formula	symmetry	method	result
Sc2Zr2SeS5	Pm	SevenNet-0 (machine-learned potential)	Hill shear modulus 25.40 GPa; Young's modulus E in the Hill approximation 60.95 GPa; largest normal-mode wavenumber at the simulation cell's Brillouin-zone center 331.1 cm⁻¹; mixing energy relative to ScZrSe₃ and ScZrS₃ in the P6̄c2 structure 1.609 meV atom⁻¹; Poisson's ratio from the Hill-averaged bulk and shear moduli 0.200; polycrystalline P-wave velocity 4.253 km/s
Li4ZrTiO6	C2	SevenNet-l3i5 (machine-learned potential)	Hill shear modulus 59.20 GPa; Young's modulus E in the Hill approximation 150.3 GPa; largest normal-mode wavenumber at the simulation cell's Brillouin-zone center 693.4 cm⁻¹; mixing energy relative to Li₂TiO₃ and Li₂ZrO₃ in the C2/c structure 4.546 meV atom⁻¹; Poisson's ratio from the Hill-averaged bulk and shear moduli 0.270; polycrystalline P-wave velocity 7.069 km/s
Nb5W4Mo	P4/mmm	PET-OMAD-S (machine-learned potential)	Hill shear modulus 61.88 GPa; Young's modulus E in the Hill approximation 169.3 GPa; c11 308.6 GPa; c12 165.8 GPa; c13 165.9 GPa; c33 310.6 GPa
Cd₄Si₃GeP₄As₄	P1, triclinic	SevenNet-l3i5 (machine-learned potential)	Hill shear modulus 22.77 GPa; Young's modulus E in the Hill approximation 60.81 GPa; largest normal-mode wavenumber at the simulation cell's Brillouin-zone center 424.4 cm⁻¹; mixing energy relative to CdSiPAs and CdGePAs in the Cc structure -1.278 meV atom⁻¹; Poisson's ratio from the Hill-averaged bulk and shear moduli 0.336; polycrystalline P-wave velocity 4.512 km/s